Relaxed structures from a DFT study of interstitial Al at the C core of the basal 90° Shockley partial in SiC (P63mc)

They can include metastable forms and reference structures, such as a clean host or a free molecule. Learned potentials proposed many of the starting structures, and made any amorphous part.

The defect in the dipole's cell (AlC448Si448, charge +2, net moment 1 μB), relaxed in r2SCAN:
897
Lattice="19.5527 -20.1928 -1.5565 17.7566 20.1928 1.5522 0 0 12.3107" pbc="T T T"
Si 8.988 -2.379 -0.16
C 17.566 -17.967 -0.021
Si 19.357 -17.343 -0.019
C 19.448 -15.452 -0.017
Si 15.935 -14.792 -0.016
Si 21.234 -14.825 -0.018
C 15.968 -12.905 -0.014
C 21.28 -12.924 -0.017
Si 14.205 -12.272 -0.013
Si 19.508 -12.288 -0.015
Si 24.846 -12.309 -0.02
C 14.206 -10.401 -0.012
C 19.521 -10.398 -0.013
C 24.864 -10.402 -0.014
Si 12.431 -9.788 -0.013
Si 17.743 -9.767 -0.011
Si 23.082 -9.758 -0.013
Si 28.432 -9.765 -0.015
C 12.418 -7.916 -0.016
C 17.726 -7.875 -0.009
C 23.077 -7.848 -0.009
C 28.44 -7.837 -0.009
Si 8.882 -7.332 -0.026
Si 14.18 -7.289 -0.011
Si 19.494 -7.244 -0.008
Si 24.857 -7.203 -0.009
Si 30.232 -7.212 -0.018
C 8.887 -5.472 -0.045
C 14.147 -5.414 -0.007
C 19.445 -5.354 -0.005
C 24.831 -5.29 -0.003
C 30.255 -5.293 -0.022
Si 10.655 -4.888 -0.01
Si 5.395 -4.805 -0.03
Si 15.892 -4.756 -0.004
Si 21.208 -4.71 -0.007
Si 32.074 -4.696 -0.015
Si 26.618 -4.627 0.029
C 10.669 -3.057 0.007
C 5.455 -2.926 -0.039
C 15.806 -2.864 0.002
C 21.099 -2.813 -0.009
C 32.151 -2.787 -0.021
Si 14.03 -2.268 0.004
Si 3.738 -2.247 -0.025
Si 19.282 -2.201 -0.002
Si 24.652 -2.124 0.012
Si 30.367 -2.116 -0.031
C 13.868 -0.377 0.014
C 19.077 -0.314 0.002
C 35.973 -0.307 -0.016
Si 12.104 0.209 0.035
C 26.566 -2.687 0.085
Si 27.181 0.548 0.352
Si 9.717 0.086 1.247
C 8.069 -2.924 1.406
Si 25.071 0.541 1.418
C 8.915 2.092 1.425
C 20.218 -17.983 1.524
Si 22.025 -17.365 1.525
C 22.113 -15.471 1.521
C 16.799 -15.432 1.521
Si 23.91 -14.853 1.519
Si 18.577 -14.807 1.52
C 13.323 -12.88 1.526
C 18.62 -12.914 1.522
C 23.951 -12.944 1.521
Si 16.854 -12.28 1.524
Si 22.173 -12.297 1.522
C 11.549 -10.404 1.527
C 16.861 -10.399 1.526
C 22.191 -10.398 1.525
C 27.539 -10.412 1.524
Si 9.773 -9.796 1.525
Si 15.086 -9.777 1.528
Si 20.408 -9.764 1.527
Si 25.758 -9.757 1.525
C 9.768 -7.93 1.514
C 15.069 -7.896 1.529
C 20.395 -7.865 1.53
C 25.761 -7.836 1.529
Si 11.538 -7.326 1.529
Si 16.831 -7.26 1.531
Si 22.169 -7.228 1.53
Si 27.547 -7.194 1.534
C 11.526 -5.467 1.533
C 6.26 -5.425 1.512
C 16.784 -5.375 1.536
C 22.124 -5.333 1.533
C 27.555 -5.273 1.545
Si 8.029 -4.818 1.474
Si 13.269 -4.805 1.534
Si 18.538 -4.73 1.535
Si 23.895 -4.681 1.534
Si 29.379 -4.663 1.531
C 2.863 -2.871 1.526
C 13.224 -2.922 1.546
C 18.431 -2.836 1.539
C 23.785 -2.783 1.535
C 29.446 -2.762 1.53
Si 11.469 -2.363 1.536
Si 6.324 -2.31 1.489
Si 16.633 -2.222 1.548
Si 21.948 -2.178 1.535
Si 33.101 -2.179 1.523
C 6.205 -0.484 1.526
C 1.286 -0.32 1.538
C 21.709 -0.293 1.533
C 33.334 -0.283 1.499
Si 3.075 0.291 1.533
Si 19.907 0.329 1.544
Si 35.138 0.336 1.519
Si 29.92 0.403 1.516
C 3.337 2.183 1.538
C 19.733 2.221 1.546
Si 10.778 2.736 1.536
Si 5.152 2.801 1.514
Si 21.473 2.871 1.542
Si 31.853 2.9 1.538
C 10.676 4.636 1.539
C 5.241 4.692 1.533
C 16.072 4.709 1.546
C 21.4 4.754 1.546
C 31.916 4.782 1.539
Si 7.042 5.32 1.507
Si 12.474 5.305 1.545
Si 17.843 5.356 1.545
Si 28.424 5.467 1.545
C 7.073 7.229 1.53
C 12.44 7.216 1.544
C 17.799 7.251 1.544
C 23.12 7.29 1.547
C 28.425 7.328 1.542
Si 10.656 7.854 1.539
Si 16.014 7.868 1.544
Si 21.343 7.894 1.545
Si 26.651 7.926 1.547
C 10.657 9.768 1.542
C 16.006 9.762 1.544
C 21.33 9.772 1.542
C 26.644 9.786 1.54
Si 14.228 10.398 1.544
Si 19.557 10.398 1.542
Si 24.868 10.396 1.541
C 14.247 12.305 1.545
C 19.569 12.288 1.541
C 24.867 12.266 1.536
Si 16.035 12.926 1.543
Si 21.344 12.902 1.538
C 16.085 14.821 1.544
C 21.378 14.783 1.534
Si 17.879 15.446 1.541
C 17.982 17.344 1.542
Si 16.234 17.99 1.543
Si 27.655 -2.104 1.599
C 11.392 -0.474 1.569
C 16.422 -0.335 1.566
Si 14.606 0.275 1.595
C 14.392 2.169 1.559
C 30.077 2.291 1.553
C 24.915 2.387 1.552
Si 16.166 2.819 1.552
Si 26.662 3.002 1.597
C 26.664 4.852 1.57
Si 23.148 5.412 1.551
C 28.148 -0.242 1.717
Al 7.539 0.733 1.885
C 8.841 -0.45 2.751
Si 8.885 -7.321 3.045
C 8.886 -5.454 3.022
Si 8.89 -2.306 2.955
Si 24.687 -2.126 3.045
C 30.789 -0.251 3.014
C 24.417 -0.239 3.003
C 6.112 2.087 3.019
C 7.955 4.694 3.046
C 17.561 -17.965 3.058
Si 19.353 -17.339 3.059
C 19.444 -15.449 3.059
Si 15.944 -14.779 3.061
Si 21.232 -14.822 3.058
C 15.974 -12.897 3.064
C 21.278 -12.923 3.06
Si 14.207 -12.274 3.066
Si 19.507 -12.288 3.062
Si 24.849 -12.308 3.058
C 14.207 -10.403 3.067
C 19.52 -10.398 3.066
C 24.865 -10.401 3.063
Si 12.434 -9.792 3.066
Si 17.742 -9.768 3.067
Si 23.082 -9.758 3.065
Si 28.432 -9.763 3.066
C 12.424 -7.926 3.064
C 17.724 -7.876 3.07
C 23.077 -7.848 3.068
C 28.44 -7.835 3.073
Si 14.181 -7.289 3.069
Si 19.493 -7.244 3.07
Si 24.858 -7.204 3.068
Si 30.232 -7.212 3.075
C 14.148 -5.414 3.074
C 19.443 -5.355 3.074
C 24.833 -5.292 3.069
C 30.257 -5.293 3.082
Si 5.407 -4.798 3.06
Si 10.641 -4.837 3.058
Si 15.889 -4.752 3.077
Si 21.206 -4.711 3.072
Si 32.08 -4.702 3.071
Si 26.621 -4.628 3.074
C 10.628 -2.958 3.067
C 5.486 -2.912 3.064
C 15.796 -2.858 3.087
C 21.094 -2.817 3.074
C 32.168 -2.804 3.074
C 26.573 -2.692 3.074
Si 3.748 -2.268 3.075
Si 14.011 -2.258 3.1
Si 19.278 -2.202 3.079
Si 30.399 -2.122 3.067
C 3.841 -0.367 3.121
C 19.068 -0.316 3.079
C 35.97 -0.305 3.069
Si 0.466 0.318 3.086
Si 17.268 0.309 3.095
Si 22.557 0.364 3.052
Si 32.546 0.367 3.05
C 11.661 2.098 3.105
C 17.08 2.202 3.089
C 22.36 2.249 3.083
C 32.698 2.256 3.072
C 27.523 2.379 3.143
Si 7.977 2.848 3.099
Si 13.467 2.772 3.1
Si 18.833 2.845 3.083
Si 24.071 2.938 3.102
Si 34.476 2.873 3.07
Si 29.274 3.005 3.087
C 13.378 4.672 3.087
C 18.746 4.731 3.083
C 24.033 4.806 3.099
C 29.296 4.854 3.08
Si 9.78 5.296 3.079
Si 15.163 5.332 3.086
Si 20.504 5.379 3.084
Si 31.067 5.441 3.078
Si 25.782 5.455 3.105
C 9.761 7.21 3.079
C 15.122 7.234 3.083
C 20.465 7.267 3.083
C 25.77 7.319 3.09
Si 7.977 7.865 3.074
Si 13.335 7.857 3.084
Si 18.684 7.881 3.082
Si 23.995 7.914 3.085
Si 29.309 7.926 3.081
C 13.33 9.762 3.083
C 18.672 9.767 3.081
C 23.985 9.781 3.079
Si 11.553 10.415 3.082
Si 16.898 10.398 3.082
Si 22.213 10.401 3.08
C 11.565 12.339 3.084
C 16.915 12.296 3.082
C 22.22 12.284 3.077
Si 13.363 12.946 3.082
Si 18.695 12.917 3.08
Si 23.994 12.89 3.072
C 13.403 14.848 3.082
C 18.743 14.808 3.08
Si 20.527 15.425 3.076
Si 15.212 15.462 3.082
C 15.311 17.363 3.082
Si 18.882 17.974 3.084
C 13.745 -0.373 3.162
Si 5.593 0.151 3.162
Si 11.866 0.193 3.226
Si 27.858 0.572 3.427
Si 8.452 0.227 4.395
C 8.085 -2.977 4.513
Si 29.971 0.545 4.483
C 20.217 -17.978 4.594
Si 22.026 -17.356 4.598
C 22.111 -15.465 4.593
C 16.797 -15.433 4.599
Si 23.911 -14.855 4.591
Si 18.575 -14.806 4.599
C 13.321 -12.886 4.605
C 18.619 -12.913 4.601
C 23.951 -12.945 4.592
Si 16.854 -12.28 4.604
Si 22.174 -12.296 4.598
C 11.549 -10.405 4.604
C 16.86 -10.398 4.606
C 22.191 -10.398 4.602
C 27.538 -10.411 4.602
Si 9.774 -9.798 4.598
Si 15.086 -9.775 4.606
Si 20.409 -9.763 4.604
Si 25.759 -9.756 4.603
C 9.767 -7.934 4.584
C 15.068 -7.893 4.609
C 20.396 -7.863 4.608
C 25.76 -7.834 4.607
Si 11.535 -7.323 4.595
Si 16.83 -7.259 4.61
Si 22.171 -7.226 4.608
Si 27.542 -7.185 4.612
C 11.519 -5.461 4.594
C 6.264 -5.441 4.592
C 16.783 -5.374 4.615
C 22.131 -5.327 4.61
C 27.532 -5.249 4.623
Si 8.034 -4.847 4.562
Si 13.262 -4.804 4.613
Si 18.536 -4.729 4.614
Si 23.906 -4.673 4.607
Si 29.334 -4.614 4.607
C 2.869 -2.871 4.618
C 13.205 -2.922 4.628
C 18.429 -2.836 4.619
C 23.818 -2.767 4.6
C 29.33 -2.636 4.602
Si 11.438 -2.378 4.649
Si 6.391 -2.296 4.599
Si 16.632 -2.221 4.627
Si 21.96 -2.176 4.606
Si 33.112 -2.179 4.604
C 6.611 -0.393 4.641
C 1.308 -0.32 4.641
C 16.432 -0.333 4.635
C 21.713 -0.293 4.586
C 33.336 -0.284 4.601
Si 19.907 0.33 4.609
Si 35.135 0.338 4.61
Si 25.119 0.395 4.595
C 8.819 2.115 4.564
C 3.365 2.182 4.619
C 14.407 2.175 4.635
C 19.729 2.221 4.621
C 24.959 2.289 4.631
C 30.131 2.39 4.618
Si 10.712 2.693 4.631
Si 5.206 2.763 4.63
Si 16.172 2.824 4.628
Si 21.467 2.871 4.619
Si 31.885 2.942 4.613
C 10.664 4.623 4.622
C 5.258 4.669 4.604
C 16.077 4.712 4.624
C 21.397 4.755 4.622
C 26.662 4.839 4.646
C 31.934 4.81 4.615
Si 7.053 5.318 4.617
Si 12.464 5.297 4.626
Si 17.845 5.358 4.622
Si 23.142 5.424 4.627
Si 28.424 5.456 4.628
C 7.076 7.229 4.612
C 12.438 7.214 4.622
C 17.801 7.252 4.621
C 23.117 7.297 4.623
C 28.425 7.322 4.622
Si 10.657 7.857 4.621
Si 16.016 7.869 4.621
Si 21.341 7.898 4.621
Si 26.651 7.925 4.625
C 10.657 9.77 4.621
C 16.006 9.763 4.62
C 21.329 9.775 4.618
C 26.644 9.785 4.616
Si 14.229 10.401 4.621
Si 19.557 10.4 4.619
Si 24.87 10.398 4.616
C 14.247 12.308 4.621
C 19.571 12.291 4.619
C 24.87 12.271 4.61
Si 16.036 12.927 4.62
Si 21.347 12.906 4.616
C 16.086 14.822 4.621
C 21.386 14.79 4.616
Si 17.881 15.447 4.621
C 17.983 17.347 4.625
Si 16.233 17.99 4.623
Si 27.384 -2.075 4.666
Si 3.111 0.293 4.678
Si 14.627 0.281 4.659
Si 26.665 2.983 4.67
C 26.895 -0.235 4.781
C 11.056 -0.548 4.885
C 9.512 -0.547 5.641
Si 8.988 -2.382 6.011
C 17.562 -17.964 6.131
Si 19.353 -17.337 6.132
C 19.445 -15.447 6.135
Si 15.934 -14.792 6.139
Si 21.232 -14.819 6.134
C 15.968 -12.904 6.141
C 21.279 -12.921 6.136
Si 14.204 -12.272 6.142
Si 19.508 -12.287 6.139
Si 24.849 -12.31 6.134
C 14.205 -10.401 6.144
C 19.521 -10.397 6.143
C 24.864 -10.401 6.14
Si 12.431 -9.788 6.144
Si 17.743 -9.766 6.144
Si 23.082 -9.758 6.142
Si 28.433 -9.763 6.141
C 12.416 -7.916 6.142
C 17.725 -7.875 6.148
C 23.077 -7.848 6.146
C 28.44 -7.835 6.146
Si 8.885 -7.345 6.122
Si 14.177 -7.285 6.148
Si 19.494 -7.243 6.148
Si 24.857 -7.203 6.147
Si 30.231 -7.211 6.138
C 8.894 -5.495 6.099
C 30.254 -5.293 6.133
Si 10.653 -4.89 6.147
Si 5.409 -4.806 6.13
Si 21.208 -4.709 6.149
Si 32.073 -4.696 6.14
C 5.492 -2.916 6.128
C 21.099 -2.812 6.147
C 32.149 -2.788 6.133
Si 30.365 -2.116 6.123
C 24.259 -0.261 6.107
C 35.975 -0.305 6.145
C 30.626 -0.22 6.076
Si 22.502 0.358 6.135
Si 32.482 0.374 6.119
C 32.686 2.257 6.149
Si 7.957 2.736 6.137
Si 34.47 2.872 6.149
C 7.957 4.652 6.142
C 14.141 -5.408 6.155
C 19.445 -5.353 6.151
C 24.831 -5.29 6.152
Si 15.886 -4.751 6.155
Si 26.618 -4.626 6.184
C 10.665 -3.06 6.168
C 15.792 -2.859 6.165
C 26.566 -2.687 6.24
Si 14.009 -2.258 6.173
Si 3.782 -2.243 6.154
Si 19.281 -2.2 6.155
Si 24.652 -2.124 6.167
C 13.81 -0.369 6.2
C 4.04 -0.347 6.204
C 19.076 -0.313 6.158
Si 0.46 0.323 6.162
Si 17.263 0.311 6.174
C 6.103 2.134 6.177
C 11.703 2.118 6.165
C 17.078 2.203 6.169
C 22.352 2.249 6.154
C 27.513 2.359 6.221
Si 13.481 2.793 6.167
Si 18.834 2.844 6.163
Si 24.068 2.942 6.153
Si 29.266 2.958 6.173
C 13.389 4.686 6.164
C 18.746 4.731 6.162
C 24.031 4.808 6.159
C 29.291 4.825 6.166
Si 9.765 5.288 6.158
Si 15.168 5.339 6.162
Si 20.504 5.378 6.161
Si 31.061 5.431 6.156
Si 25.782 5.453 6.178
C 9.759 7.211 6.157
C 15.126 7.239 6.161
C 20.466 7.266 6.16
C 25.77 7.318 6.166
Si 7.978 7.867 6.154
Si 13.338 7.859 6.16
Si 18.685 7.881 6.16
Si 23.995 7.913 6.162
Si 29.309 7.927 6.159
C 13.333 9.763 6.159
C 18.672 9.767 6.159
C 23.985 9.78 6.155
Si 11.555 10.412 6.161
Si 16.898 10.398 6.159
Si 22.213 10.399 6.157
C 11.571 12.328 6.162
C 16.915 12.296 6.159
C 22.22 12.28 6.154
Si 13.365 12.944 6.162
Si 18.696 12.917 6.158
Si 23.994 12.881 6.15
C 13.409 14.845 6.164
C 18.744 14.807 6.159
Si 20.529 15.426 6.16
Si 15.215 15.461 6.161
C 15.317 17.361 6.163
Si 18.888 17.974 6.17
Si 5.932 0.234 6.252
Si 12.017 0.221 6.261
Si 27.181 0.548 6.506
Si 9.437 0.204 7.429
C 8.074 -3.026 7.539
Si 8.031 -4.875 7.621
Si 25.071 0.541 7.574
C 8.976 2.097 7.603
C 20.209 -17.979 7.669
Si 22.015 -17.354 7.667
C 22.107 -15.462 7.671
C 16.799 -15.432 7.677
Si 18.577 -14.806 7.675
Si 23.906 -14.846 7.666
C 13.324 -12.881 7.682
C 18.62 -12.913 7.678
C 23.949 -12.939 7.673
Si 16.854 -12.28 7.679
Si 22.173 -12.294 7.676
C 11.549 -10.406 7.683
C 16.86 -10.399 7.682
C 22.19 -10.396 7.681
C 27.538 -10.411 7.679
Si 9.773 -9.799 7.68
Si 15.086 -9.776 7.683
Si 20.408 -9.763 7.682
Si 25.758 -9.758 7.68
C 9.766 -7.934 7.67
C 15.068 -7.895 7.685
C 20.395 -7.864 7.686
C 25.761 -7.836 7.684
Si 11.534 -7.324 7.687
Si 16.83 -7.259 7.687
Si 22.169 -7.229 7.685
Si 27.547 -7.194 7.689
C 11.517 -5.464 7.695
C 6.256 -5.45 7.668
C 16.783 -5.374 7.692
C 22.125 -5.333 7.688
C 27.554 -5.273 7.7
Si 13.252 -4.791 7.693
Si 18.537 -4.729 7.691
Si 23.896 -4.681 7.689
Si 29.379 -4.663 7.686
C 2.874 -2.872 7.681
C 13.183 -2.899 7.71
C 18.429 -2.835 7.694
C 23.786 -2.783 7.69
C 29.445 -2.762 7.685
Si 6.372 -2.359 7.679
Si 11.413 -2.315 7.703
Si 16.629 -2.219 7.704
Si 21.95 -2.178 7.689
Si 33.098 -2.179 7.676
C 1.318 -0.318 7.688
C 16.417 -0.332 7.721
C 21.711 -0.293 7.687
C 33.326 -0.283 7.652
Si 3.129 0.3 7.698
Si 14.598 0.283 7.75
Si 19.911 0.33 7.698
Si 35.127 0.339 7.669
Si 29.919 0.403 7.67
C 3.34 2.193 7.689
C 14.396 2.176 7.717
C 19.734 2.222 7.7
C 30.077 2.291 7.708
C 24.915 2.387 7.707
Si 5.168 2.796 7.688
Si 10.765 2.76 7.692
Si 16.167 2.823 7.708
Si 21.474 2.872 7.697
Si 31.852 2.9 7.693
C 5.243 4.695 7.684
C 10.692 4.66 7.697
C 16.074 4.712 7.703
C 21.4 4.754 7.701
C 31.916 4.782 7.694
C 26.665 4.852 7.726
Si 7.05 5.314 7.675
Si 12.476 5.316 7.702
Si 17.844 5.358 7.7
Si 23.148 5.412 7.706
Si 28.425 5.466 7.701
C 7.074 7.23 7.687
C 12.445 7.225 7.7
C 17.801 7.252 7.699
C 23.121 7.29 7.701
C 28.425 7.328 7.697
Si 10.657 7.853 7.698
Si 16.016 7.87 7.7
Si 21.343 7.894 7.699
Si 26.651 7.926 7.702
C 10.657 9.769 7.699
C 16.006 9.764 7.699
C 21.33 9.771 7.696
C 26.644 9.786 7.694
Si 14.229 10.4 7.7
Si 19.558 10.399 7.697
Si 24.868 10.393 7.694
C 14.247 12.306 7.701
C 19.571 12.289 7.696
C 24.867 12.261 7.688
Si 16.036 12.926 7.699
Si 21.347 12.902 7.694
C 16.086 14.821 7.699
C 21.388 14.784 7.693
Si 17.88 15.445 7.699
C 17.983 17.343 7.703
Si 16.235 17.99 7.701
Si 27.654 -2.104 7.754
C 11.19 -0.422 7.791
Si 26.662 3.002 7.752
C 6.75 -0.522 7.9
C 28.147 -0.242 7.872
C 8.282 -0.526 8.67
Si 8.811 -2.359 9.082
Si 7.935 2.718 9.137
C 17.56 -17.966 9.212
Si 19.352 -17.34 9.211
C 19.444 -15.449 9.214
Si 15.945 -14.78 9.218
Si 21.231 -14.822 9.212
C 15.974 -12.897 9.219
C 21.279 -12.922 9.216
Si 14.207 -12.274 9.222
Si 19.507 -12.288 9.218
Si 24.849 -12.311 9.211
C 14.207 -10.404 9.222
C 19.52 -10.398 9.221
C 24.865 -10.402 9.218
Si 12.433 -9.792 9.221
Si 17.742 -9.768 9.222
Si 23.082 -9.758 9.22
Si 28.432 -9.764 9.22
C 12.422 -7.925 9.22
C 17.725 -7.877 9.224
C 23.077 -7.848 9.223
C 28.439 -7.836 9.229
Si 8.883 -7.333 9.206
Si 14.179 -7.286 9.222
Si 19.493 -7.244 9.225
Si 24.858 -7.204 9.223
Si 30.231 -7.212 9.23
C 8.879 -5.471 9.186
C 14.144 -5.409 9.226
C 19.444 -5.355 9.228
C 24.834 -5.293 9.225
C 30.256 -5.293 9.237
Si 5.403 -4.816 9.215
Si 10.623 -4.833 9.214
Si 15.886 -4.75 9.231
Si 21.207 -4.711 9.227
Si 32.079 -4.703 9.226
Si 26.621 -4.629 9.229
C 5.484 -2.937 9.218
C 10.58 -2.939 9.228
C 15.79 -2.856 9.24
C 21.095 -2.817 9.228
C 32.166 -2.804 9.229
C 26.573 -2.692 9.23
Si 3.766 -2.252 9.219
Si 19.281 -2.201 9.232
Si 24.687 -2.126 9.2
Si 30.397 -2.122 9.223
C 3.942 -0.35 9.235
C 19.074 -0.315 9.23
C 30.786 -0.252 9.169
C 35.958 -0.304 9.21
C 24.417 -0.239 9.158
Si 0.451 0.322 9.216
Si 17.277 0.312 9.243
Si 22.558 0.364 9.207
Si 32.543 0.367 9.205
C 6.056 2.13 9.209
C 17.083 2.204 9.243
C 22.36 2.25 9.238
C 32.698 2.256 9.227
Si 18.835 2.847 9.238
Si 34.475 2.874 9.224
Si 29.274 3.005 9.243
C 7.949 4.64 9.19
C 13.383 4.679 9.243
C 18.747 4.733 9.239
C 29.296 4.853 9.235
Si 9.758 5.278 9.227
Si 15.164 5.336 9.242
Si 20.504 5.379 9.239
Si 31.067 5.441 9.234
C 9.756 7.204 9.235
C 15.124 7.237 9.239
C 20.466 7.267 9.238
C 25.771 7.319 9.245
Si 7.977 7.864 9.228
Si 13.336 7.858 9.24
Si 18.685 7.881 9.237
Si 23.995 7.912 9.24
Si 29.309 7.925 9.237
C 13.331 9.764 9.24
C 18.672 9.767 9.236
C 23.985 9.778 9.234
Si 11.553 10.415 9.238
Si 16.898 10.398 9.237
Si 22.211 10.396 9.235
C 11.565 12.338 9.24
C 16.915 12.296 9.237
C 22.217 12.275 9.232
Si 13.362 12.946 9.238
Si 18.696 12.916 9.235
Si 23.99 12.874 9.227
C 13.402 14.848 9.237
C 18.746 14.806 9.235
Si 20.531 15.425 9.232
Si 15.21 15.462 9.237
C 15.306 17.362 9.235
Si 18.893 17.975 9.236
Si 14.002 -2.252 9.25
C 13.735 -0.367 9.308
Si 5.745 0.237 9.27
C 11.675 2.118 9.26
C 27.523 2.378 9.299
Si 13.469 2.783 9.256
Si 24.072 2.938 9.257
C 24.033 4.806 9.255
Si 25.783 5.455 9.26
Si 11.862 0.217 9.365
Si 27.857 0.572 9.582
Si 8.316 0.21 10.499
Si 29.972 0.544 10.641
C 20.213 -17.983 10.75
Si 22.017 -17.361 10.746
Si 23.906 -14.848 10.744
C 9.765 -7.931 10.748
Si 11.533 -7.321 10.75
C 6.255 -5.452 10.75
C 11.515 -5.457 10.746
Si 8.019 -4.855 10.722
C 8.053 -2.986 10.676
C 2.857 -2.874 10.749
C 21.713 -0.293 10.741
Si 3.062 0.302 10.745
C 8.787 2.079 10.675
Si 5.167 2.793 10.747
Si 7.05 5.302 10.738
C 22.11 -15.468 10.751
C 16.798 -15.435 10.756
Si 18.577 -14.809 10.755
C 13.32 -12.886 10.76
C 18.62 -12.915 10.757
C 23.949 -12.941 10.751
Si 16.855 -12.281 10.759
Si 22.173 -12.296 10.754
C 11.549 -10.405 10.76
C 16.861 -10.399 10.761
C 22.19 -10.397 10.758
C 27.537 -10.414 10.756
Si 9.773 -9.797 10.757
Si 15.086 -9.776 10.76
Si 20.408 -9.763 10.76
Si 25.758 -9.757 10.758
C 15.069 -7.894 10.761
C 20.396 -7.863 10.763
C 25.76 -7.835 10.763
Si 16.831 -7.26 10.763
Si 22.172 -7.226 10.763
Si 27.542 -7.185 10.768
C 16.785 -5.375 10.767
C 22.131 -5.328 10.765
C 27.532 -5.249 10.779
Si 13.261 -4.805 10.765
Si 18.538 -4.73 10.767
Si 23.907 -4.674 10.763
Si 29.334 -4.614 10.763
C 13.201 -2.924 10.777
C 18.433 -2.837 10.77
C 23.819 -2.767 10.756
C 29.33 -2.636 10.758
Si 11.434 -2.376 10.792
Si 6.354 -2.301 10.758
Si 16.638 -2.221 10.774
Si 21.961 -2.176 10.761
Si 33.112 -2.18 10.758
Si 27.384 -2.075 10.822
C 6.538 -0.401 10.827
C 1.275 -0.32 10.75
C 16.448 -0.333 10.778
C 33.335 -0.285 10.755
Si 14.652 0.284 10.79
Si 19.908 0.33 10.763
Si 35.134 0.337 10.759
Si 25.118 0.395 10.751
C 3.333 2.192 10.76
C 14.413 2.177 10.787
C 19.729 2.221 10.776
C 24.959 2.289 10.787
C 30.131 2.389 10.774
Si 10.693 2.68 10.765
Si 16.176 2.826 10.783
Si 21.468 2.871 10.775
Si 31.886 2.941 10.769
Si 26.665 2.983 10.826
C 10.654 4.612 10.775
C 5.242 4.691 10.76
C 16.078 4.714 10.779
C 21.398 4.755 10.778
C 26.662 4.839 10.801
C 31.935 4.809 10.771
Si 12.457 5.293 10.777
Si 17.846 5.359 10.778
Si 23.142 5.424 10.782
Si 28.424 5.455 10.784
C 7.075 7.222 10.762
C 12.435 7.21 10.777
C 17.802 7.253 10.777
C 23.117 7.297 10.779
C 28.425 7.321 10.778
Si 10.653 7.851 10.773
Si 16.016 7.869 10.777
Si 21.341 7.896 10.777
Si 26.652 7.924 10.781
C 10.656 9.767 10.776
C 16.006 9.763 10.776
C 21.328 9.772 10.774
C 26.644 9.784 10.773
Si 14.229 10.4 10.777
Si 19.556 10.398 10.775
Si 24.869 10.393 10.772
C 14.246 12.307 10.777
C 19.568 12.287 10.774
C 24.868 12.263 10.767
Si 16.035 12.926 10.775
Si 21.344 12.899 10.771
C 16.084 14.821 10.774
C 21.383 14.779 10.769
Si 17.878 15.446 10.772
C 17.978 17.344 10.769
Si 16.229 17.99 10.771
C 26.896 -0.235 10.936
C 11.067 -0.542 10.997
C 9.534 -0.545 11.7
C 30.629 -0.221 12.233
Si 7.919 2.751 12.205
C 3.849 -0.346 12.273
C 24.258 -0.261 12.262
Si 5.631 0.234 12.289
Si 0.456 0.319 12.301
Si 17.266 0.309 12.327
Si 22.501 0.357 12.291
Si 32.487 0.373 12.276
C 6.048 2.131 12.31
C 11.695 2.1 12.31
C 17.079 2.202 12.324
C 22.352 2.249 12.31
C 32.688 2.256 12.306
Si 13.483 2.791 12.318
Si 18.834 2.843 12.319
Si 24.067 2.941 12.309
Si 34.473 2.87 12.306
Si 29.266 2.958 12.329
C 7.943 4.649 12.285
C 13.384 4.681 12.317
C 18.746 4.73 12.317
C 24.031 4.807 12.315
C 29.291 4.825 12.321
Si 9.757 5.279 12.303
Si 15.167 5.337 12.316
Si 20.504 5.378 12.317
Si 31.061 5.431 12.312
Si 25.782 5.452 12.334
C 9.756 7.202 12.313
C 15.124 7.236 12.316
C 20.466 7.266 12.316
C 25.77 7.317 12.322
Si 7.976 7.863 12.303
Si 13.335 7.854 12.314
Si 18.685 7.88 12.316
Si 23.995 7.913 12.318
Si 29.309 7.927 12.314
C 13.332 9.759 12.315
C 18.672 9.766 12.315
C 23.985 9.779 12.313
Si 11.555 10.41 12.314
Si 16.897 10.397 12.315
Si 22.211 10.396 12.313
C 11.571 12.327 12.317
C 16.913 12.295 12.315
C 22.217 12.276 12.31
Si 13.365 12.943 12.317
Si 18.694 12.916 12.313
Si 23.991 12.874 12.306
C 13.409 14.844 12.319
C 18.74 14.806 12.311
Si 20.523 15.424 12.306
Si 15.215 15.461 12.315
C 15.316 17.361 12.315
Si 18.878 17.974 12.307
C 27.513 2.359 12.376
